DFT results

| formula | space group | theory | remark | formation energy [eV/atom] |
|---|---|---|---|---|
| tin bismuth tantalum oxide (Sn2BiTaO6) | Pmm2, No. 25 | DFT (r2SCAN) | doubtful: it includes the strain energy of another functional's geometry | -1.80 |
| Ba2 Mn2 O1 Sb2 | P63/mmc, No. 194 | DFT (r2SCAN) | not the ground state | -1.37 |
| Al4 As4 Ga1 P1 | R3m, No. 160 | DFT (PBEsol) | - | -0.43 |
| As2 Ga1 O8 Sc1 | P-4, No. 81 | DFT (r2SCAN) | - | -1.98 |
| vanadium cobalt nickel silicide (VCo2NiSi2) | Pmn21, No. 31 | DFT (PBEsol) | - | -0.54 |
| barium lead oxide (Ba4PbO5) | I4/mmm, No. 139 | DFT (PBE) | - | -2.18 |
| S3 Sn1 Te1 W1 | P3m1, No. 156 | MACE-MPA-0 (machine-learned potential) | doubtful: it includes the strain energy of another functional's geometry | -0.18 |
| tin magnesium oxide (SnMgO2) | P4mm, No. 99 | PBE+D3(BJ) | - | -1.78 |